When an O atom (bonded to 2 In and 2 Zn at 1.98 to 2.13 Å) in amorphous InGaZnO4 of low density (4.75 g/cm³) (defect-free, quenched sample 5) is calculated with HSE06 on r2SCAN geometries (remark: such values missed their lab check; a learned potential made the glass), the ¹⁷O quadrupolar coupling constant C_Q is -2.78 MHz.